DFT results

r²SCAN+rVV10 gives the etch step (*O)SiF3 + MeOH(g) → *OH + SiF3(OCH3)(g) (MeOH breaking the last Si-O back bond; once the site has reacted with 2 HF) on OH-terminated SiO2(101) (α-cristobalite, single silanols, 4.9 OH nm⁻²) (1.63 nm² cell) (remark: this method missed its lab check on barriers; a higher saddle may lie on the way; the saddle covers only a later part of the step; the saddle covers only part of the step) a reverse barrier from the adsorbed products of 0.85 eV.

RPBE//r²SCAN+rVV10 gives the reaction SiMe3(NMe2) → SiMe3* + NMe2* (dissociative adsorption) on bare rutile SnO2(110) (1.29 nm² cell) (remark: not checked against measurements; sensitive to the slab's thickness) an adsorption energy before reaction (negative if bound) of 0.33 eV.

HSE06 on r²SCAN geometries gives a Zn atom (bonded to 4 O; 2.59 Å from the defect) (the lower in coupling of 2 such) at interstitial H (charge -1; as a hydroxyl; nearest metals Zn at 2.6 Å, Zn at 2.6 Å, Ga at 2.6 Å, Ga at 2.6 Å and In at 2.9 Å) in amorphous 1:1:2 indium-gallium-zinc oxide (remark: such values missed their lab check; a learned potential made the glass; metals trap two of the electrons, and in HSE06 such forms are almost never as stable as charge +1; includes a lasting rearrangement of the glass; the sign means little, as η is near 1) a ⁶⁷Zn quadrupole coupling constant (C_Q) of -24.5 MHz.

r²SCAN+rVV10//rev-vdW-DF2 gives Mo(321) with adsorbed cyclo-CH2CH2CH2CH2CHCH (remark: the same calculation in rev-vdW-DF2 missed its lab check) a chemisorption or physisorption energy (negative if bound) of -2.20 eV and a formation energy ΔE_f with respect to gaseous CH4 and H2 of 3.71 eV.

r2SCAN meta-GGA gives an O atom (bonded to 2 In and 2 Zn; 3.62 Å from the defect) at an O vacancy holding one H (charge +1; as H on metal; the missing O was bonded to 2 In, 1 Ga and 1 Zn; nearest metals In at 2.0 Å, In at 2.2 Å, Ga at 2.3 Å, Zn at 2.9 Å and Ga at 3.3 Å) in amorphous 3:1:2 indium-gallium-zinc oxide (remark: such values missed their lab check; a learned potential made the glass) a ¹⁷O quadrupolar coupling constant C_Q of 2.56 MHz and an asymmetry η_Q of the quadrupole coupling tensor of 0.49.

LDA on r²SCAN+rVV10 geometries predicts that an unsupported (111) nanosheet comprising 2 cationic layers of orthorhombic Pca21-HfO2 (polar axis c, 1×2 cell, with 1 × (O²⁻ added on the positive face and O²⁻ taken off on the negative face) per 90 Å² cell, faces named by its polarization as cut) (remark: not checked against measurements; the film left that phase as it relaxed, and what it became depends on the search) has a surface excess energy per unit area relative to the parent crystal, averaged over both sides of 1.546 J m-2, an energy difference E − E_m (m: bulk monoclinic P21/c phase) of 1131.9 meV per cation, a (E − E_bare)/N for N charge pairs placed on the film's surfaces of 0.226 eV and an E_vac at the face with positive polarisation charge referenced to E_vac at the face with negative polarisation charge of -0.46 eV.

r2SCAN meta-GGA gives incorporated water (one molecule, as H2O or two hydroxyls) in low-density InGaZnO4 glass (ρ = 4.75 g·cm⁻³) (charge 0, as two hydroxyls, with O bonded to Ga at 1.89 Å, Ga at 2.19 Å, and O bonded to Zn at 1.88 Å, In at 2.20 Å) (remark: a learned potential made the glass) a highest local vibrational mode frequency of the defect (harmonic, frozen host) of 3830 cm^-1 and a mean QTAIM charge of those O atoms of -1.25 e.

transition-state theory on rev-vdW-DF2//r²SCAN+rVV10 predicts that tricarbonyl(trimethylenemethane)ruthenium adsorbed on a full inhibitor layer of HCOOH (bound by HCOOH → CHO2* + ½ H2; 7.6 per nm²) on Ru(0001) (clean surface) (1.57 nm² cell) (remark: not checked against measurements; with estimated vibrations) has a common logarithm of k_des in s⁻¹ for the molecularly adsorbed species leaving intact at 150 °C of 12.9.

r²SCAN + T-matrix and Boltzmann transport gives oxygen at an interstitial site (O(i)) in wurtzite gallium nitride (charge +1, 1 unpaired electron, no free-carrier scattering, averaged over directions) (remark: this method missed its lab check on dopants that give free carriers; the defect's scattering is probably a little low; leaves out scattering by the defect's spin or reorientation) a defect concentration at which κ_latt(300 K) is 10% below its defect-free value of 9.9e+18 cm⁻³ and a defect concentration at which κ_latt(300 K) is 50% below its defect-free value of 1.4e+20 cm⁻³.

transition-state theory on rev-vdW-DF2//r²SCAN+rVV10 predicts that tricarbonyl(2,3-dimethylbutadiene)ruthenium adsorbed on amorphous Ta2O5 with 4.7 OH per nm² (1.27 nm² cell, gas at 10 Pa) (remark: not checked against measurements; one patch of a glass that a learned potential made; the slab has a lower form) has a log10 θ_eq of the intact molecule at 250 °C, neglecting reactions of -5.9.

r2SCAN meta-GGA gives zincblende AlN with 25% Sb cation substitution (stress-free, one quasi-random Al36Sb12N48 cell) (remark: not checked against measurements) an a-axis lattice constant of 4.568 Å.

transition-state theory on r²SCAN+rVV10 gives the etch step *ReCl2 + *Cl → ReCl3(g) (the Re is an adatom, and takes Cl from the terrace) on Re(0001) with a terrace Cl density of 5.7 per nm² (1.05 nm² cell) (remark: not checked against measurements; the products lie above the transition state) a decimal logarithm of the rate constant for surmounting the barrier (s⁻¹) at T = 25 °C of -4.5, a decimal logarithm of the rate constant for surmounting the barrier (s⁻¹) at T = 250 °C of 2.9 and a decimal logarithm of the rate constant for surmounting the barrier (s⁻¹) at T = 600 °C of 6.8.

B2GP-PLYP-D3(BJ)//ωB97X-D3(BJ) gives dissociative electron attachment to gas-phase AuCl(PH3) producing AuCl⁻ and PH3 (remark: not checked against measurements) a thermochemical threshold E_th(0 K) of 0.39 eV.

detailed balance with unit sticking on r²SCAN+rVV10//rev-vdW-DF2 predicts that SiF2/CoSi(100) with mixed Co/Si termination (remark: the same calculation in rev-vdW-DF2 missed its lab check on binding energies; the slab's lower magnetic state isn't used) has a log10 of the desorption rate constant in s⁻¹ at 200 °C of -9.9, a log10 of the desorption rate constant in s⁻¹ at 300 °C of -5.3 and a log10 of the desorption rate constant in s⁻¹ at 400 °C of -2.2.

PBE0-D3(BJ)//ωB97X-D3(BJ) predicts that the reaction InHCl2(g) → InCl2(g) + H(g) (remark: not checked against measurements) has a D_0 of 2.71 eV.

B2GP-PLYP-D3(BJ)//ωB97X-D3(BJ) gives the gas-phase dissociative electron attachment e⁻ + B(allyl)Me2 → B(allyl)Me + CH3⁻ (remark: not checked against measurements) a thermochemical threshold E_th(0 K) of 3.71 eV.

PBEsol ΔSCF on HSE06 geometries predicts that an Al atom (bonded to 3 O at 1.72 to 1.77 Å and 1 N at 1.87 Å; bonded to the added N; 0.5 Å into the amorphous Al2O3 from the interface) at an O vacancy with added NH (charge +2; 1.4 Å into the amorphous InGaZnO4 from the interface) in a stack of non-crystalline Al2O3 layer over a non-crystalline InGaZnO4 underlayer (remark: atoms' shifts narrowly missed their lab check; one small model of the interface; includes a wider rearrangement of the stack; the passivant doesn't stay bonded at the defect; the frozen core made Al's shifts 12% off in test molecules) has an aluminum 2p binding energy minus its average over the interior of the amorphous Al2O3 lacking the defect of 0.35 eV, an initial-state (IS) core-level shift ΔE_IS of Al 2p, with the mean binding energy inside the defect-free amorphous Al2O3 taken as zero of 0.53 eV and a screening contribution to the Al 2p binding-energy shift with respect to the average inside the a-Al2O3 without the defect of -0.18 eV.

LDA on r²SCAN+rVV10 geometries predicts that a proton sitting on O at the 180° domain wall parallel to (100) in the polar orthorhombic Pca2₁ phase of HfO2 (with the tetragonal pattern reversed and the polar layers in register, charge +1, defect at (0.25, 0.25, 0.25) of the non-polar parent's cell, 4-fold O site, one defect per 51 Å² of wall, wall moving with oxygen crossing the cation plane) (remark: not checked against measurements) has an E_b of the pristine domain wall (same wall area) of 0.124 eV.

r²SCAN+rVV10 predicts that cerium-doped tetragonal-phase HfO2 (P42/nmc), doping level 12.5% of cation sites (clamped to the polar phase's (111) plane at +2% biaxial strain, in its own lowest orientation, one quasi-random Hf28Ce4O64 cell) (remark: not checked against measurements; the tetragonal cell is distorted, and is tetragonal only on average) has a mean optical dielectric constant of 5.03.

vdW-DF2 predicts that Si(OEt)4 adsorbed on Ir(111), with a quarter layer of O in fcc hollows (2×2) (coverage 0.98 per nm², intact) (remark: not checked against measurements; at best metastable, as a reacted form is lower in r2SCAN+rVV10) has an E_slab+ads − E_slab − E_ads,free of -0.99 eV.

PBE0-D3(BJ)//ωB97X-D3(BJ) predicts that the gas-phase dissociation IrMeCl3 → IrCl3 + CH3 (remark: not checked against measurements) has a D_0 of 2.26 eV.

r²SCAN-D4/SMD//B3LYP-D4 predicts that the aqueous cleavage of the Si-Si bond of SiH(GeH3)(SiH3)-SiH3 (a cluster model of SiGe) by HF2⁻ (3 further explicit waters, etchant at 1 mol/L, associative path) (remark: this method missed its lab check) has an effective activation Gibbs energy at 25 °C (maximum rise above the lowest preceding minimum, reactants included) of 116.7 kJ/mol and a decadic logarithm of the Eyring–Polanyi rate per bond in s⁻¹ at 25 °C with etchant at 1 mol dm⁻³ of -7.7.

CCSD(T)//PBE0-D3(BJ) gives the gas-phase reaction AlMe2(OiPr) + HF → AlMe2F + iPrOH (remark: not checked against measurements) a ΔH_rxn at 298 K of -49.2 kJ/mol.

r²SCAN+rVV10//rev-vdW-DF2 predicts that AlCp adsorbed on Al/Rh-terminated RhAl(110) (remark: the same calculation in rev-vdW-DF2 missed its lab check) has a formation energy (against AlCp(g)) of -3.60 eV and a formation energy relative to Al(s), CH4(g) and H2(g) of 4.15 eV.

optB88-vdW//rev-vdW-DF2 predicts that Cu(acac)2 adsorbed on Al-terminated θ-CuAl2(001) precovered with 1.6 CH3CH(CH2)CH3 per nm² (1.83 nm² cell, acac: acetylacetonate) (remark: the same calculation in rev-vdW-DF2 missed its lab check on clean surfaces; a bond is so stretched that an adsorbate may be little more than its pieces; the layer rearranges into a lower form than its reference; a pose with a barely broken bond is lower; an adsorbed state may be short-lived; it may split as it lands) has a chemisorption or physisorption energy (negative if bound) of -4.75 eV.

ωB97M-V//ωB97X-D3(BJ) gives the gas-phase dissociative electron attachment e⁻ + TaCl4(acac) → TaCl4 + acac⁻ (acac: acetylacetonato) (remark: not checked against measurements) a thermochemical threshold E_th(0 K) of 1.53 eV.

r²SCAN+rVV10 gives a free-standing (100) slab of monoclinic (P21/c) ZrO2 with 12 cation layers (bare) (remark: not checked against measurements) an avg. bond length of surface O (CN = 2) of 1.98 Å, a ⟨q_Bader⟩ of surface O_2c of -1.21 e, an avg. bond length of surface O (CN = 4) of 2.25 Å and a ⟨q_Bader⟩ of surface O_4c of -1.39 e.

r2SCAN meta-GGA gives an O atom (bonded to 3 In and 1 Ga; 3.51 Å from the defect) at an O vacancy holding one H (charge +1; as H on metal; the missing O was bonded to 2 In and 1 Ga; nearest metals In at 2.0 Å, In at 2.1 Å, Ga at 2.8 Å, In at 3.1 Å and Ga at 3.2 Å) in amorphous InGaO_x (In/Ga = 2/1) (remark: such values missed their lab check; a learned potential made the glass; includes a lasting rearrangement of the glass) a ¹⁷O quadrupolar coupling constant C_Q of -3.05 MHz and an asymmetry η_Q of the quadrupole coupling tensor of 0.45.

transition-state theory on r²SCAN+rVV10 gives the reaction Cl* + H* → HCl(g) (recombinative desorption) at two neighbouring rebonded atoms at a step's foot (Si-Cl and Si-H) on otherwise Cl-covered Si(001)-(2×1) with SB steps (rebonded) (4.73 nm² cell) (remark: this method missed its lab check on barriers; the products lie above the transition state; the saddle may be that of another motion) a decadic logarithm of the kinetic constant for passing over the barrier, k in s⁻¹, at 400 °C of -8.0, a decadic logarithm of the kinetic constant for passing over the barrier, k in s⁻¹, at 600 °C of -2.9, a decadic logarithm of the kinetic constant for passing over the barrier, k in s⁻¹, at 800 °C of 0.4 and a decadic logarithm of the kinetic constant for passing over the barrier, k in s⁻¹, at 1000 °C of 2.6.

transition-state theory on RPBE with PBEsol's prefactor gives a single Pt adatom on Pd(111) (remark: the same calculation in r2SCAN+rVV10 missed its lab check on barriers; the slab's magnetism may be an artefact; only a scale, as the barrier is under 3 kT) an adatom hop rate per path along the easy diffusion direction at 400 °C of 1.8e+11 s⁻¹.

ωB97M-V//PBE0-D3(BJ) gives the gas-phase reaction InCl2(NHiPr) → InHCl2 + HN=CMe2 (remark: not checked against measurements) a ΔH_rxn at 298 K of 78.4 kJ/mol, a reaction Gibbs free energy at 298 K and 1 bar of 28 kJ/mol, a reaction Gibbs free energy at 500 K and 1 bar of -10 kJ/mol and a reaction Gibbs free energy at 700 K and 1 bar of -47 kJ/mol.

r2SCAN meta-GGA predicts that an In atom (with a share of the trapped electrons; neighbours O at 2.08, 2.11, 2.21 and 2.27 Å; nearest metal In at 3.03 Å; 2.26 Å from the defect) at an O vacancy holding one H (charge -1; as H on metal; the missing O was bonded to 2 In and 1 Ga; nearest metals In at 1.9 Å, Ga at 2.1 Å, In at 2.3 Å, Zn at 2.7 Å and Zn at 3.2 Å) in amorphous 2:1:1 indium-gallium-zinc oxide (remark: such values missed their lab check, which had only other elements; a learned potential made the glass; it may ionize in a larger cell; metals trap two of the electrons, and in HSE06 such forms are almost never as stable as charge +1) has a ¹¹⁵In C_Q of 201 MHz and an asymmetry η_Q of the quadrupole coupling tensor of 0.13.